- copper metasilicate (Pmma), silicon-site lithium, Li doping level: 12.5%: rVV10 (remark: not the ground state; doubtful: the moment doesn't fit the electron count, so bands are partly filled on this k-mesh) net spin magnetic moment per cell 6.33 μ_B, maximum local spin moment 0.625 μ_B
- hafnium zirconium oxide Hf3ZrO8 (I-42m), hafnium-site niobium (site 2 of 2), 1 in every 12 substituted: PBEsol net spin magnetic moment per cell 1 μ_B
- Al7AsP6 (R3m), neutral antisite arsenic on the aluminum sublattice (site 4 of 7), supercell size: 56 atoms: r2SCAN net spin magnetic moment per cell 0.000 μ_B, maximum local spin moment 0.000 μ_B
- lanthanum rhodium cobalt arsenide La2RhCo3As4 (P-4m2), lanthanum-site scandium, Sc doping level: 12.5%: r2SCAN (remark: doubtful) net spin magnetic moment per cell 5.021 μ_B